Computed values

short-circuited NbN(110)/Hf0.5Zr0.5O2(001)/NbN(110) capacitor with a ferroelectric Pca2_1 film, 8-cation-layer ordered-alloy film, NaCl-type NbN coherently strained to it, single domain, atomically abrupt interfaces, cubic fluorite as the polarization reference | RPBE on r²SCAN+rVV10 geometries (remark: the same calculation in HSE06 missed its lab check) | n-type Schottky barrier with polarisation pointing away from the interface: 1.62 eV | EC − EF at the interface that the polarisation points towards: 0.37 eV | Φp (P pointing away from the interface): 2.52 eV | p-type Schottky barrier with polarisation pointing towards the interface: 3.77 eV
a shorted capacitor of wurtzite Ga0.67Sc0.33N (0001) between N-ended MoN(0001) electrodes, 8 cation planes thick, ordered alloy with zigzag chains of the rarer cation, NiAs-type MoN strained to fit the film, abrupt single-domain model | r²SCAN+rVV10 (remark: the same calculation in HSE06 missed its lab check; an electrode reconstructed) | n-type Schottky barrier with polarisation pointing away from the interface: 2.91 eV | EC − EF at the interface that the polarisation points towards: 2.68 eV | Φp (P pointing away from the interface): 0.55 eV | p-type Schottky barrier with polarisation pointing towards the interface: 0.78 eV
shorted parallel-plate capacitor made of (0001)-oriented WZ Al0.75Y0.25N and (111)-oriented, tantalum-terminated TaN electrodes, 8 cation planes in the film, cation-ordered with zigzag chains of the minority species, lattice mismatch taken up by straining the rock-salt TaN, sharp-interface monodomain model | r²SCAN+rVV10 (remark: the same calculation in HSE06 missed its lab check; the electrode is strained by up to 7.8%; an electrode reconstructed) | n-type Schottky barrier with polarisation pointing away from the interface: 1.03 eV | EC − EF at the interface that the polarisation points towards: 1.42 eV | Φp (P pointing away from the interface): 2.26 eV | p-type Schottky barrier with polarisation pointing towards the interface: 1.87 eV
ferroelectric Pca2_1 Hf0.5Zr0.5O2(001) film sandwiched between W(110) electrodes under short-circuit conditions, 8 cation planes thick, ordered alloy, bcc W strained to fit the film, abrupt single-domain model, polarization counted from cubic fluorite, with Ta in place of all the outermost cations and 1/2 O added for each outermost cation at its top interface, polarized toward the top interface | TASK on r²SCAN+rVV10 geometries (remark: the same calculation in HSE06 missed its lab check) | n-type Schottky barrier with polarisation pointing away from the interface: 1.86 eV | EC − EF at the interface that the polarisation points towards: 1.52 eV | Φp (P pointing away from the interface): 3.48 eV | p-type Schottky barrier with polarisation pointing towards the interface: 3.82 eV
polar o-phase (Pca21) Hf0.5Zr0.5O2(001) capacitor with LaO-terminated LaNiO3(001) top and bottom electrodes shorted together, 8 cation planes thick, ordered alloy, cubic perovskite LaNiO3 strained to fit the film, abrupt single-domain model, polarization counted from cubic fluorite | RPBE on r²SCAN+rVV10 geometries (remark: the same calculation in HSE06 missed its lab check; the electrode is strained by up to 6.2%; an electrode reconstructed) | n-type Schottky barrier with polarisation pointing away from the interface: 2.73 eV | EC − EF at the interface that the polarisation points towards: 2.43 eV | Φp (P pointing away from the interface): 1.39 eV | p-type Schottky barrier with polarisation pointing towards the interface: 1.69 eV
short-circuited MoN(0001)/GaN(0001)/MoN(0001) capacitor with a wurtzite film and Mo-terminated electrodes, 8 cation planes thick, NiAs-type MoN strained to fit the film, single domain | LDA on r²SCAN+rVV10 geometries (remark: the same calculation in HSE06 missed its lab check; an interface reacted; carriers spilled into the film in r2SCAN+rVV10, so barriers and fields reflect a pinned band edge, not the interface; in GaN, electron barriers came out too high and hole barriers too low) | n-type Schottky barrier with polarisation pointing away from the interface: -0.29 eV | EC − EF at the interface that the polarisation points towards: 0.23 eV | Φp (P pointing away from the interface): 2.23 eV | p-type Schottky barrier with polarisation pointing towards the interface: 1.72 eV
a shorted capacitor of tetragonal (P4mm) BaTiO3 (001) between RuO2-ended SrRuO3(001) electrodes, 17 cation planes thick, ending in BaO, cubic perovskite SrRuO3 strained to fit the film, abrupt single-domain model, with Ca in place of all the outermost cations at its top interface, polarized away from the top interface | RPBE on r²SCAN+rVV10 geometries (remark: the same calculation in HSE06 missed its lab check; sensitive to spin; a band edge is near the Fermi level in r2SCAN+rVV10, so carriers may spill into the film) | n-type Schottky barrier with polarisation pointing away from the interface: 0.86 eV | EC − EF at the interface that the polarisation points towards: 0.14 eV | Φp (P pointing away from the interface): 1.03 eV | p-type Schottky barrier with polarisation pointing towards the interface: 1.75 eV
a shorted capacitor of polar (Pca21) ZrO2 (001) between CoAl(110) electrodes, 8 cation planes thick, CsCl-type CoAl strained to fit the film, abrupt single-domain model, polarization counted from cubic fluorite | spin-polarized r²SCAN+rVV10 on geometries relaxed without spin (remark: the same calculation in HSE06 missed its lab check; the electrode is strained by up to 6.5%; sensitive to spin) | n-type Schottky barrier with polarisation pointing away from the interface: 1.25 eV | EC − EF at the interface that the polarisation points towards: 2.13 eV | Φp (P pointing away from the interface): 3.17 eV | p-type Schottky barrier with polarisation pointing towards the interface: 2.29 eV
short-circuited metal-insulator-metal stack (metal: Al(001), insulator: wurtzite Al0.67Sc0.33N(0001)), sharp-interface monodomain model, 8 cation planes, ordered supercell with zigzag minority-cation chains, Al (fcc, Fm-3m) strained to the film's in-plane cell | LDA on r²SCAN+rVV10 geometries (remark: the same calculation in HSE06 missed its lab check; an electrode reconstructed) | n-type Schottky barrier with polarisation pointing away from the interface: 0.33 eV | EC − EF at the interface that the polarisation points towards: 0.86 eV | Φp (P pointing away from the interface): 2.51 eV | p-type Schottky barrier with polarisation pointing towards the interface: 1.97 eV
shorted parallel-plate capacitor made of (0001)-oriented WZ Al0.67Sc0.33N and (111)-oriented, titanium-terminated TiN electrodes, 8 cation planes thick, ordered alloy with zigzag chains of the rarer cation, rock-salt TiN strained to fit the film, abrupt single-domain model, with 1/3 N removed for each outermost cation at its top interface, polarized away from the top interface | PBEsol with a finer k-mesh on r²SCAN+rVV10 geometries (remark: the same calculation in HSE06 missed its lab check; the electrode is strained by up to 5.6%; a band edge may be pinned at the Fermi level) | n-type Schottky barrier with polarisation pointing away from the interface: 0.26 eV | EC − EF at the interface that the polarisation points towards: 1.54 eV | Φp (P pointing away from the interface): 2.64 eV | p-type Schottky barrier with polarisation pointing towards the interface: 1.36 eV
shorted parallel-plate capacitor made of (0001)-oriented WZ GaN and (111)-oriented, nitrogen-terminated TaN electrodes, MFM stack with abrupt interfaces, single-domain FE of 8 cation layers, rock-salt-phase TaN strained to the FE lattice | RPBE on r²SCAN+rVV10 geometries (remark: the same calculation in HSE06 missed its lab check; an electrode reconstructed; in GaN, electron barriers came out too high and hole barriers too low) | n-type Schottky barrier with polarisation pointing away from the interface: 0.97 eV | EC − EF at the interface that the polarisation points towards: 0.70 eV | Φp (P pointing away from the interface): 1.05 eV | p-type Schottky barrier with polarisation pointing towards the interface: 1.33 eV
a shorted capacitor of tetragonal (P4mm) PbTiO3 (001) between RuO2-ended SrRuO3(001) electrodes, 13 cation planes thick, ending in PbO, cubic perovskite SrRuO3 strained to fit the film, abrupt single-domain model | RPBE on r²SCAN+rVV10 geometries (remark: the same calculation in HSE06 missed its lab check; a band edge is near the Fermi level in r2SCAN+rVV10, so carriers may spill into the film) | n-type Schottky barrier with polarisation pointing away from the interface: 1.00 eV | EC − EF at the interface that the polarisation points towards: 0.01 eV | Φp (P pointing away from the interface): 0.70 eV | p-type Schottky barrier with polarisation pointing towards the interface: 1.68 eV
short-circuited ZrB2(0001)/GaN(0001)/ZrB2(0001) capacitor with a wurtzite film and Zr-terminated electrodes, single-domain film of 8 cation layers, abrupt interfaces, AlB2-type ZrB2 coherently strained to the film | PBEsol on r²SCAN+rVV10 geometries (remark: the same calculation in HSE06 missed its lab check; carriers spilled into the film in r2SCAN+rVV10, so barriers and fields reflect a pinned band edge, not the interface; in GaN, electron barriers came out too high and hole barriers too low) | n-type Schottky barrier with polarisation pointing away from the interface: -1.01 eV | EC − EF at the interface that the polarisation points towards: 0.37 eV | Φp (P pointing away from the interface): 2.89 eV | p-type Schottky barrier with polarisation pointing towards the interface: 1.51 eV
tetragonal P4mm BaTiO3(001) ferroelectric capacitor with Pt(001) electrodes under short-circuit boundary conditions, 17 cation planes thick, ending in BaO, fcc Pt strained to fit the film, abrupt single-domain model | HSE06 band edges on the r²SCAN+rVV10 line-up (remark: this method missed its lab check) | n-type Schottky barrier with polarisation pointing away from the interface: 0.99 eV | EC − EF at the interface that the polarisation points towards: 1.45 eV | Φp (P pointing away from the interface): 2.35 eV | p-type Schottky barrier with polarisation pointing towards the interface: 1.89 eV
wurtzite-phase AlN(0001) film with top and bottom WSi2(110) electrodes shorted together, 8 cation planes thick, tetragonal WSi2 strained to fit the film, abrupt single-domain model | TASK on r²SCAN+rVV10 geometries (remark: the same calculation in HSE06 missed its lab check; an electrode reconstructed) | n-type Schottky barrier with polarisation pointing away from the interface: 3.50 eV | EC − EF at the interface that the polarisation points towards: 3.84 eV | Φp (P pointing away from the interface): 2.51 eV | p-type Schottky barrier with polarisation pointing towards the interface: 2.17 eV
a shorted capacitor of polar (Pca21) ZrO2 (001) between LaO-ended LaNiO3(001) electrodes, 8 cation planes thick, cubic perovskite LaNiO3 strained to fit the film, abrupt single-domain model, polarization counted from cubic fluorite | RPBE on r²SCAN+rVV10 geometries (remark: the same calculation in HSE06 missed its lab check; the electrode is strained by up to 5.7%; an electrode reconstructed) | n-type Schottky barrier with polarisation pointing away from the interface: 2.49 eV | EC − EF at the interface that the polarisation points towards: 2.21 eV | Φp (P pointing away from the interface): 1.42 eV | p-type Schottky barrier with polarisation pointing towards the interface: 1.70 eV
short-circuited metal-insulator-metal stack (metal: Mo(110), insulator: wurtzite Al0.75Sc0.25N(0001)), 8 cation layers thick, ordered alloy with zigzag minority-cation chains, bcc Mo strained to match the film, abrupt interfaces, single domain | TASK on r²SCAN+rVV10 geometries (remark: the same calculation in HSE06 missed its lab check; the electrode is strained by up to 6.3%) | n-type Schottky barrier with polarisation pointing away from the interface: 1.75 eV | EC − EF at the interface that the polarisation points towards: 2.62 eV | Φp (P pointing away from the interface): 3.11 eV | p-type Schottky barrier with polarisation pointing towards the interface: 2.24 eV
short-circuited metal-insulator-metal stack (metal: Pt(111), insulator: wurtzite Al0.67Sc0.33N(0001)), 8 cation planes thick, ordered alloy with zigzag chains of the rarer cation, fcc Pt strained to fit the film, single domain, with 1 N added for each outermost cation at its top interface, polarized away from the top interface | spin-polarized r²SCAN+rVV10 on geometries relaxed without spin (remark: the same calculation in HSE06 missed its lab check; an interface reacted) | n-type Schottky barrier with polarisation pointing away from the interface: 2.23 eV | EC − EF at the interface that the polarisation points towards: 2.13 eV | Φp (P pointing away from the interface): 1.04 eV | p-type Schottky barrier with polarisation pointing towards the interface: 1.14 eV
MFM capacitor at V = 0 (film: Pca21 Hf0.5Zr0.5O2 (001), both electrodes: TiN (111) with Ti termination), 8 cation planes thick, ordered alloy, rock-salt TiN strained to fit the film, abrupt single-domain model, polarization counted from cubic fluorite, with 1/2 O removed for each outermost cation at its top interface, polarized away from the top interface | spin-polarized r²SCAN+rVV10 on geometries relaxed without spin (remark: the same calculation in HSE06 missed its lab check; the film became distorted at an interface) | n-type Schottky barrier with polarisation pointing away from the interface: 1.02 eV | EC − EF at the interface that the polarisation points towards: 0.50 eV | Φp (P pointing away from the interface): 3.56 eV | p-type Schottky barrier with polarisation pointing towards the interface: 4.07 eV
tetragonal P4mm PbZr0.5Ti0.5O3(001) ferroelectric capacitor with Al(001) electrodes under short-circuit boundary conditions, 17 cation planes thick, ending in (Zr,Ti)O2, ordered alloy, fcc Al strained to fit the film, abrupt single-domain model | HSE06 band edges on the r²SCAN+rVV10 line-up (remark: this method missed its lab check; carriers spilled into the film in r2SCAN+rVV10, so barriers and fields reflect a pinned band edge, not the interface) | n-type Schottky barrier with polarisation pointing away from the interface: 0.03 eV | EC − EF at the interface that the polarisation points towards: 0.94 eV | Φp (P pointing away from the interface): 3.50 eV | p-type Schottky barrier with polarisation pointing towards the interface: 2.59 eV
tetragonal P4mm PbTiO3(001) ferroelectric capacitor with Pt(001) electrodes under short-circuit boundary conditions, 17 cation planes thick, ending in PbO, fcc Pt strained to fit the film, single domain, with Ba in place of all the outermost cations at its top interface, polarized away from the top interface | PBEsol with a finer k-mesh on r²SCAN+rVV10 geometries (remark: the same calculation in HSE06 missed its lab check; an interface reacted) | n-type Schottky barrier with polarisation pointing away from the interface: 1.30 eV | EC − EF at the interface that the polarisation points towards: 0.80 eV | Φp (P pointing away from the interface): 0.39 eV | p-type Schottky barrier with polarisation pointing towards the interface: 0.88 eV
(001)-oriented ferroelectric BaTiO3 film (P4mm) sandwiched between short-circuited TiN(001) electrodes, 17 cation planes thick, ending in TiO2, rock-salt TiN strained to fit the film, abrupt single-domain model | PBEsol with a finer k-mesh on r²SCAN+rVV10 geometries (remark: the same calculation in HSE06 missed its lab check; the electrode is strained by up to 6.1%; carriers spilled into the film in r2SCAN+rVV10, so barriers and fields reflect a pinned band edge, not the interface) | n-type Schottky barrier with polarisation pointing away from the interface: -0.02 eV | EC − EF at the interface that the polarisation points towards: -0.23 eV | Φp (P pointing away from the interface): 1.83 eV | p-type Schottky barrier with polarisation pointing towards the interface: 2.05 eV
a shorted capacitor of polar (Pca21) Hf0.5Zr0.5O2 (001) between Mo(110) electrodes, 8 cation planes thick, ordered alloy, bcc Mo strained to fit the film, abrupt single-domain model, polarization counted from cubic fluorite, with Ta in place of all the outermost cations and 1/2 O added for each outermost cation at its top interface, polarized toward the top interface | r²SCAN+rVV10 (remark: the same calculation in HSE06 missed its lab check) | n-type Schottky barrier with polarisation pointing away from the interface: 1.64 eV | EC − EF at the interface that the polarisation points towards: 1.24 eV | Φp (P pointing away from the interface): 2.97 eV | p-type Schottky barrier with polarisation pointing towards the interface: 3.37 eV
MFM capacitor at V = 0 (film: Pca21 ZrO2 (001), both electrodes: TaC (111) with C termination), 8-cation-layer film, NaCl-type TaC coherently strained to it, single domain, atomically abrupt interfaces, cubic fluorite as the polarization reference | PBEsol with a finer k-mesh on r²SCAN+rVV10 geometries (remark: the same calculation in HSE06 missed its lab check; an electrode reconstructed) | n-type Schottky barrier with polarisation pointing away from the interface: 1.72 eV | EC − EF at the interface that the polarisation points towards: 1.75 eV | Φp (P pointing away from the interface): 2.17 eV | p-type Schottky barrier with polarisation pointing towards the interface: 2.14 eV